[DFT (LDA)] TiHfCN (P3m1), 1/1 superlattice: formation energy per atom = -1.39 eV atom⁻¹
[PBE+D3(BJ)] BiSbSe3, free-standing 2D crystal, untwisted bilayer, Se over a subsurface Se site of the other layer (remark: doubtful): electron affinity = 5.05 eV
[DFT-PBE] NiPdTe2Se2 (P2/m), 1/1 superlattice: compression modulus = 48 GPa
[DFT-PBE] MoTa2 (Fmmm): atomic volume = 17.4 Å³/atom
[MACE-MPA-0 (machine-learned potential)] AlPt4La2GeSi2 (P4mm), 1/1 superlattice: atomic volume = 19.2 Å³/atom
[rSCAN] CuLiClBr (Pm), 2/2 superlattice (remark: doubtful: it includes the strain energy of another functional's geometry): formation energy per atom = -1.22 eV atom⁻¹
[MACE-MPA-0 (machine-learned potential)] Sn2BiLiO6 (R3): arithmetic mean of the Voigt and Reuss shear moduli = 53.35 GPa, Young's modulus E in the Hill approximation = 136.9 GPa, elastic stiffness constant C11 = 192.8 GPa, elastic stiffness constant C12 = 87.50 GPa, elastic stiffness constant C13 = 59.31 GPa, elastic stiffness constant C33 = 158.6 GPa
[MACE-MPA-0 (machine-learned potential)] ordered CdTe0.25S0.25Se0.5 (P3m1), 2/2 superlattice: atomic volume = 30.8 Å³/atom
[PET-MAD-S 1.6 (machine-learned potential)] NaBaLi4Si2 (Pmm2), 1/1 superlattice: θ_D from elastic constants = 334.0 K
[DFT-PBE] GaSbSe3 (Cc): electron effective mass = 0.58 mₑ
[DFT-r2SCAN] PbLa3 (Pm-3m): atomic volume = 32.8 Å³/atom
[PET-OMat-S (machine-learned potential)] ordered Ba0.5Sr0.5MoO3 (P4/mmm): atomic volume = 13.8 Å³/atom
[DFT-PBEsol] MoZrN2 (P-6m2): calculated E_gap = 0.00 eV
[rev-vdW-DF2] GeSb2Se4, free-standing 2D crystal (remark: doubtful: the gap is so narrow that the bands may be crossed or inverted): calculated E_g^dir = 0.400 eV
[DFT-PBE] ordered LaPtSi0.5Ge0.5 (Imm2), 1/1 superlattice: atomic volume = 22.8 Å³/atom
[DFT-r2SCAN] MoNbSSeTe2 (P3m1), 1/1 superlattice: calculated E_gap = 0.00 eV